Crystal, Symmetry, Theory, Remark, Heat of formation [eV atom⁻¹], experiment
Al2CS, #115, DFT-LDA, -, -0.61, -
Ga2In5As2Sb5, #160, DFT (r2SCAN), -, -0.26, -
SiSe2, #14, r2SCAN+D3(BJ), -, -0.51, "SiSe2 (phase not stated): formation enthalpy -177.6 kJ/mol (single crystal, 298.15 K, fluorine combustion calorimetry)"
Ba2PbSiSe6, #5, hybrid DFT (HSE06), -, -1.10, -
Al2Cl2IBr3, #1, r2SCAN+D3(BJ), -, -1.48, -
Pb2SiGeC2, #156, DFT (r2SCAN), -, 0.77, -
SiGe3S4, #8, vdW-DF3-opt2, -, -0.35, -
VCuGa2, P4/mmm, DFT (PBEsol), -, -0.22, -
GaGeO3, #162, DFT (r2SCAN), -, -1.82, -
Sr2SeH2, P-3m1, BEEF-vdW, -, -1.17, -
Ba2Bi2O2S3, C2/m, MS0, doubtful: it includes the strain energy of another functional's geometry, -1.63, -
CaH4Se2Br2, #12, hybrid DFT (HSE06), -, -0.72, -
Hf2S3Te, #156, rSCAN, doubtful: it includes the strain energy of another functional's geometry, -1.59, -
Nb2Mn3Sn, #166, r2SCAN+rVV10, -, 0.00, -
LaYO2H2, #115, hybrid DFT (HSE06), doubtful: it includes the strain energy of another functional's geometry, -2.34, -
RbCu3OSe, #156, DFT (r2SCAN), -, -0.62, -